Simulation summary

Formula & System & Theory & Remark & Infrared band strength per cell for out-of-plane polarisation [km/mol] \\
\hline
OH-terminated α-cristobalite SiO$_{2}$(101) with 4.9 single Si-OH groups per nm² & band of the O-H stretch of hydrogen-bonded OH bonded to Si (one mode per cell) at the reacting site before the step O-Hf(C5H5)2Cl* + H2O → O-Hf(C5H5)2(OH)* + HCl (earlier: HfCp2Cl2 binds at O-H and loses Cl as HCl), supercell cross-section 1.6 nm² & GGA-PBEsol & not checked against measurements & 180 \\